Compound, Space group, Case, Theory, Remark, ΔE_sub [eV]
zinc-blende CdTe, F-43m, "Pd_Cd, 1 in 16", TM, doubtful: it includes the strain energy of another functional's geometry, 1.62